First-principles data

When Pb2YSbO6 (space group P21/c) is calculated with r²SCAN, the net moment is 0.00 μB per atom.
When the (10-17) surface of SnTe3 (space group R-3m) is calculated with r²SCAN, the work function is 4.45 eV.
We ran r²SCAN on Cu3Al2Te5 (space group Cmc2_1) and found that its shear modulus is 22 GPa and its Young's modulus is 58 GPa.
When Sr3P2 (space group Ia-3) is calculated with r²SCAN, the density is 2.99 g/cm³, the energy above competing phases is -25 meV/atom and the cohesive energy is 3.69 eV/atom. Measurements on Sr3P2 (phase not stated) find a density of 2.68 g/cm³.
When the (101) surface of Na4Cu6Cd2As4S13 (space group I-42m) is calculated with r²SCAN (remark: may be polar), the surface energy is 0.38 J/m².
We ran r²SCAN on LaSn (space group I41/amd) and found that its energy of formation is -0.90 eV per atom.
When the neutral tellurium vacancy (VTe) in KBa6CaBi3Te3 (space group R3) (Te-rich) is calculated with r2SCAN+rVV10, the defect formation energy is 4.47 eV.
When the (3-1-21) surface of Li3Ti7Ir7Cu3Ga3Sb4 (space group R3) is calculated with r²SCAN, the surface energy is 1.55 J/m².